First-principles data

Sn4SbTe5 in I4/m | r2SCAN+rVV10 | density of states at the Fermi level 0.47 per eV per atom
Ba₃Ag₂Sn₉ in Immm | r2SCAN | density of states at the Fermi level 0.24 per eV per atom
Sc2Pd2Ga in C2/c | r2SCAN | density of states at the Fermi level 0.61 per eV per atom
Fe₂Pd₈Te in C2/m | r2SCAN | density of states at the Fermi level 0.60 per eV per atom
Y₂MnGaC in P4/mmm | r2SCAN | density of states at the Fermi level 0.39 per eV per atom
VRhIr₆ in P4/mmm | r2SCAN | density of states at the Fermi level 0.86 per eV per atom
Ca₃YRh₈ in R3m | r2SCAN | density of states at the Fermi level 0.92 per eV per atom
Ni₄GaSn in Pmc2₁ | r2SCAN | density of states at the Fermi level 0.34 per eV per atom
ZrPdP in Pnma | r2SCAN | density of states at the Fermi level 0.45 per eV per atom
YAg₂In in P6₃/mmc | r2SCAN | density of states at the Fermi level 0.57 per eV per atom
YIrZn₁₁ in C2/m | r2SCAN | density of states at the Fermi level 0.32 per eV per atom
MoCr2 in Fd-3m | r2SCAN | density of states at the Fermi level 1.38 per eV per atom
Rb₄IO₆ in R3̄c | r2SCAN | density of states at the Fermi level 0.59 per eV per atom
Ba₅Pt in Pmma | r2SCAN | density of states at the Fermi level 0.91 per eV per atom
ordered Mg₀.₅Zn₀.₅HfRh₂ in R3̄m | r2SCAN | density of states at the Fermi level 0.17 per eV per atom
Sr₂Pd₆BP in R3̄m | r2SCAN | density of states at the Fermi level 0.47 per eV per atom